| crystal | symmetry | case | measured | theory | theoretical energy band gap [eV] |
|---|---|---|---|---|---|
| (010) ordered Hg0.5Zn0.5S surface | No. 8 | 3.9 Å thick film | - | GAM | 2.04 |
| (101) Bi2Ga2Sn surface | No. 139 | 11.2 Å thick film | - | HLE17 | 0.00 |
| Hf5SnSb2 | I4/mcm | (101) surface, 10.0 Å film | - | PBEsol | 0.00 |
| (10-11) Mo2Nb3W2 surface | No. 166 | 7.7 Å thick film | - | PBEsol | 0.00 |
| titanium trialuminide | - | (111) thin film, thickness: approx. 11 Å | - | HSE06 | 0.00 |
| Zn3S2Se | P31m | - | - | HSE06 | 2.88 |
| OSc2 | - | (101) thin film, thickness: approx. 12 Å | - | HISS+SOC | 0.00 |
| (001) CaLaSe2 surface | No. 141 | 11.9 Å thick film | - | HISS | 0.00 |
| (311) L12-ordered Au3Cu surface | - | 3.6 Å thick film | bulk Au3Cu (ordered L1_2, Pm-3m): band gap 0 eV (metallic, no gap) | HSE06 | 0.00 |
| Cd2HgZnTe4 | P1 | - | - | r²SCANh | 1.23 |
| (100) Al3CoNi3 surface | No. 44 | 4.0 Å thick film | - | PBEsol | 0.00 |
| (110) ordered AlP0.5Sb0.5 surface | No. 26 | 10.6 Å thick film | - | r2SCAN | 1.66 |
| Fe3Hf2Mn | No. 166 | - | - | HISS | 0.00 |
| Ca2GeRhSn | No. 12 | - | - | PBEsol | 0.00 |
| Ag6Ca3Si5Sn | No. 42 | - | - | HISS | 0.00 |
| (11-20) ordered Cs0.5Rb0.5LaO2 surface | No. 187 | 7.4 Å thick film | - | HSE06 | 2.69 |
| (010) IrSiY surface | No. 62 | 4.2 Å thick film | bulk IrSiY (Pnma): band gap 0 eV (a metal, no gap) | LDA | 0.00 |
| (110) platinum digermanide surface | No. 58 | 4.2 Å thick film | bulk PtGe2 (Pnnm): band gap 0 eV (metallic, no gap) | PBEsol | 0.00 |
| NaTaN2 | I-42d | - | - | HISS | 4.31 |
| (11-20) BaCu2Rh surface | No. 160 | 8.6 Å thick film | - | HSE06 | 0.00 |
| Ba4Mg4SiGe3 | Pm | - | - | HSE06 | 0.39 |
| TiIrP | P-62m | (10-10) surface, 21.5 Å film | - | HSE06 | 0.00 |
| (001) Ag4Zr surface | No. 71 | 21.8 Å thick film | - | HISS | 0.00 |
| AgCuLi2O4Sr2 | No. 5 | - | - | HSE06 | 3.26 |